DFT results

monoclinic Ag₂In₂SeTe₃ in C2, No. 5 was studied in PET-MAD-S 1.6+D3(BJ) (machine-learned potential) (remark: without LO-TO splitting), where its highest Γ-point phonon frequency equals 194 cm-1.
Within PBE+D3(BJ), rhombohedral ordered GaTe₀.₅Se₀.₅ in R3m, No. 160 (remark: without LO-TO splitting) is found to have a highest Γ-point phonon frequency of 288 cm-1.